DFT results

Crystal & Symmetry & Theory & Result \\
\hline
B1 Os2 W1 & #62 & DFT-r2SCAN & mean atomic volume 12 Å³ per atom \\
KAgTe & P63/mmc & DFT-r2SCAN & calculated energy gap 0.9 eV \\
F4 Mn2 Mo3 O9 & #1 & r²SCAN+U & density 4.15 g/cm³; E_hull (compound itself excluded from the hull) 59 meV/atom \\
B2 Fe2 Y1 & #70 & DFT-PBE & calculated energy gap 0.0 eV \\